{"compound": "TaVMoGa4", "space_group": "I-4m2", "method": "PET-OMAD-S (machine-learned potential)", "softest optical mode frequency at q = 0 (negative if unstable) [1/cm]": 72.63}
{"compound": "NbCu3Al", "space_group": "Cmcm", "method": "r²SCAN+SOC", "mean density of states in a window of roughly ±0.2 eV centred on E_F [states/eV per atom]": 0.442}